First-principles data

Within PET-OMat-S (machine-learned potential), Mo₃Ni₅ intermetallic (Pmm2) is found to have a mean atomic volume of 12.6 Å3/atom. Within RPA@PBEsol, VMnFeSn (F-43m) (remark: doubtful: it includes the strain energy of another functional's geometry) is found to have a ΔH_f of -0.08 eV atom⁻¹. Within r2SCAN meta-GGA, Zr₄GaB (zirconium gallium boride) (P4/mcc) (at 2.5 GPa) is found to have a lattice parameter a of 6.360 Å, a c lattice constant of 5.364 Å, a mass per unit volume of 6.819 g cm⁻³, an average nearest-neighbour interatomic distance of 2.631 Å, a minimum distance from Ga to its nearest neighbors of 2.682 Å and a longest Ga bond length in the first coordination shell of 2.861 Å. CoNi₅ intermetallic (P2/m) (+1.5% biaxial strain in the (100) plane) was studied in PBEsol+SOC, where its density of states within about 0.2 eV of the Fermi energy equals 1.420 states/eV per atom, its maximum local spin moment equals 1.705 μ_B and its maximum absolute local orbital moment equals 0.074 μ_B. Fe₇Pt intermetallic (I4/mmm) was studied in r2SCAN meta-GGA, where its mean atomic volume equals 12.3 Å3/atom. Within r2SCAN meta-GGA, Ga₄BSbAs₄ (Imm2) is found to have a mean atomic volume of 21.9 Å3/atom. MgGeP2 (I-42d) (at 6 GPa) was studied in DD-RSH-CAM, where its calculated lowest direct bandgap equals 1.870 eV. When MgGeP2 (sphalerite, F-43m) at ambient pressure is measured, the band gap is 2.0 eV. Within PBEsol+SOC, Pt₁₀FeNi intermetallic (P2/m) (remark: not the ground state) is found to have a calculated band gap of 0.00 eV. CuAg₅ intermetallic (Cmmm) (-3% biaxial strain in the (001) plane) was studied in SevenNet-l3i5 (machine-learned potential), where its energy difference ΔE with respect to the unstrained lattice equals 8.715 meV/atom and its average in-plane stress (tensile positive) equals -2.979 GPa. Within AM05, HfZr₃SiC₂ (Cmcm) is found to have a calculated band gap of 0.00 eV. CrAu₆In intermetallic (P4/mmm) (no spin) was studied in rSCAN (remark: doubtful: it includes the strain energy of another functional's geometry), where its total energy with respect to the ferromagnetically initialized calculation equals 2572 meV per Cr atom. Within MACE-MPA-0 (machine-learned potential), Co₂Pb₅ intermetallic (R3̄m) is found to have a lowest zone-center optical phonon frequency (negative if imaginary) of 51.52 1/cm. Cd₃Ga₃Si₂SbO₁₄ (P321) was studied in r2SCAN meta-GGA, where its mass per unit volume equals 5.652 g cm⁻³, its average nearest-neighbour interatomic distance equals 1.813 Å, its lattice parameter a equals 8.057 Å, its c lattice constant equals 4.955 Å and its mean distance between the cadmium site and the 8 closest atoms equals 2.547 Å. Within DFT-LDA, Ni₃Ga intermetallic (Fm3̄m) is found to have a mean atomic volume of 10.8 Å3/atom. Within PET-OMat-S (machine-learned potential), PtCu₆ intermetallic (R3̄) is found to have a G_VRH of 48.20 GPa, a Young's modulus E in the Hill approximation of 131.2 GPa, a C11 of 240.9 GPa, a C12 of 123.4 GPa, a C13 of 106.5 GPa and a C33 of 256.2 GPa. GST-124 (R3m) was studied in rev-vdW-DF2, where its mean atomic volume equals 31.7 Å3/atom.